DFT results

crystal, system, functional, remark, mean bond length of La [Å], shortest bond of La [Å], effective coordination number of La, largest displacement of La from its ideal site [Å], mean bond length of Ti [Å], shortest bond of Ti [Å]
anatase TiO2 with 1 La for Ti and 1 Cl for O in 16 formula units, "lowest arrangement found, stress-free, space group P1", r2SCAN+rVV10, not checked against measurements, 2.369, 2.297, 5.8, 0.19, 1.919, 1.699